* Mg5CrSe6 [C2/m]: r²SCAN density 4.41 g/cm³
* intermetallic NiPd<sub>6</sub>Cu<sub>2</sub> [Fmmm]: r²SCAN density 11 g/cm³
* intermetallic La<sub>2</sub>Pt<sub>3</sub>ZnSn<sub>4</sub> [P-4m2]: r²SCAN density 10.2 g/cm³
* CsCl-type MnHg [Pm-3m]: r²SCAN density 11.6 g/cm³
* Sr2NiZn7 [P-4m2]: r²SCAN density 5.91 g/cm³
* CaCuSb2 [P4/nmm]: r²SCAN density 6.00 g/cm³
* Tm<sub>2</sub>Co<sub>7</sub>B<sub>3</sub> (thulium cobalt boride) [P6/mmm]: r²SCAN density 9.62 g/cm³
* GeWF6 [R-3]: r2SCAN+U density 5.11 g/cm³
* intermetallic EuAl<sub>4</sub> [I4/mmm]: r²SCAN density 4.11 g/cm³ [lab value: density 3.997 g/cm³ (X-ray density)]
* ordered Hf<sub>0.8</sub>Ti<sub>0.2</sub>Rh [P4/mmm]: r²SCAN (remark: elastically unstable) density 12.7 g/cm³
* intermetallic Pd<sub>3</sub>Au<sub>2</sub>Bi [P-3m1]: r²SCAN density 14.6 g/cm³
* intermetallic CuIn<sub>5</sub> [P4/mmm]: r²SCAN density 7.63 g/cm³
* BaSrBiFeO<sub>6</sub> [F-43m]: r2SCAN+U density 7.08 g/cm³
* C6H8CaO7 [C2/m]: r2SCAN+rVV10 (remark: elastically unstable) density 1.85 g/cm³
* intermetallic Ta<sub>3</sub>VW<sub>2</sub> [P4/mmm]: r²SCAN density 16 g/cm³
* LaPdAlGe<sub>2</sub> (lanthanum palladium aluminum germanide) [I-4m2]: r²SCAN density 7.08 g/cm³
* Sr<sub>2</sub>TiNbO<sub>6</sub> (strontium titanium niobium oxide) [C2/m]: r2SCAN+U density 5.46 g/cm³
* Cu<sub>2</sub>MnSn<sub>3</sub>S<sub>8</sub> (copper manganese tin sulfide) [R-3m]: r²SCAN density 4.65 g/cm³
* CrSnGeO<sub>6</sub> [P4<sub>2</sub>nm]: r2SCAN+U density 6.10 g/cm³
* La<sub>3</sub>BiO<sub>4</sub>Se<sub>3</sub> [Amm2]: r²SCAN (remark: elastically unstable) density 6.71 g/cm³
* intermetallic PuBe<sub>13</sub> [Fm-3c]: r²SCAN density 4.48 g/cm³ [lab value: density 4.36 g/cm³]
* intermetallic Zr<sub>6</sub>MnAu<sub>2</sub> [P-62m]: r²SCAN density 8.97 g/cm³
* CaGa2SiO6 [C2/c]: r²SCAN density 3.99 g/cm³
* intermetallic Ni<sub>2</sub>Pt [C2/m]: r²SCAN density 14 g/cm³